Task: estimate the r2SCAN+rVV10 result for hexagonal AlBCr₂ (space group P6₃/mmc, No. 194).
Answer: atomic volume 11.2 Å³/atom

Task: estimate the PBEsol result for monoclinic Ge₃Te₈Ti (space group P2, No. 3).
Answer: S-wave velocity of the polycrystalline material 1.342 km s⁻¹ and Debye temperature from elastic wave velocities 148.0 K

Task: estimate the HSE06+D3(BJ) result for trigonal Se₇TeW₃Zr (space group P3m1, No. 156).
Answer: atomic volume 20.5 Å³/atom

Task: estimate the SCAN result for rhombohedral AlCu₂Y (space group R3̄m, No. 166).
Answer: formation energy from the elements -0.45 eV per atom

Q: What does r2SCAN+D3(BJ) give for tetragonal Ba₃SiO₅ (tribarium silicate) (space group I4/mcm, No. 140)?
A: The lowest optical-branch frequency at the BZ center (negative for an imaginary mode) is 47.21 cm⁻¹, the mean clamped-ion dielectric constant is 3.570, the directionally averaged long-wavelength refractive index is 1.889 and the extraordinary minus ordinary refractive index is -0.013.

Task: estimate the HSE06 result for Hf2Ir (space group I4/mcm).
Answer: lowest optical-branch frequency at the BZ center (negative for an imaginary mode) 84.25 cm⁻¹

Task: estimate the vdW-DF-C09 result for ScAg3As2O8 (space group C2/m) (remark: doubtful: it includes the strain energy of another functional's geometry).
Answer: formation energy from the elements -1.31 eV per atom

Task: estimate the PBEsol result for monoclinic WZn (space group P2₁/m, No. 11).
Answer: formation energy from the elements 0.18 eV per atom

Q: What does revPBE0 give for chalcopyrite GeSb₂Zn (space group I4̄2d, No. 122)?
A: The theoretical bandgap is 1.00 eV.

Task: estimate the r2SCAN+rVV10 result for orthorhombic Ni₂TaZr₃ (space group Fmm2, No. 42).
Answer: formation energy from the elements -0.26 eV per atom

Q: What does r²SCAN give for monoclinic Al₂BiSbTe₄ (space group P2/m, No. 10) (under 1 GPa) (remark: without LO-TO splitting)?
A: The top zone-centre optical mode is 248 cm⁻¹.

In experiments on unstrained Cu2Se (phase not stated), the band gap is 1.2 eV (298 K, direct).
Q: What does r2SCAN+D3(BJ) give for monoclinic Cu₂Se (dicopper selenide) (space group C2/m, No. 12) (fixed Cu₂Te cell)?
A: The theoretical bandgap is 0.00 eV.

Q: What does PET-OMat-S (machine-learned potential) give for KLi2Sb (space group R3m)?
A: The atomic volume is 30.8 Å³/atom.

Task: estimate the PBEsol result for rhombohedral Ca₂CdO₆Se (space group R3̄, No. 148).
Answer: atomic volume 12.0 Å³/atom

Q: What does HSE06 give for tetragonal InBi (indium monobismuthide) (space group P4/nmm, No. 129) (strained +1.5% in shear between [100] and [001]) (remark: without LO-TO splitting)?
A: The top zone-centre optical mode is 129 cm⁻¹.

Task: estimate the r²SCAN result for LiCu2BiS4 (space group I-42m) (+0.75% biaxial strain in the (001) plane).
Answer: strain along the (001) plane normal -0.957 %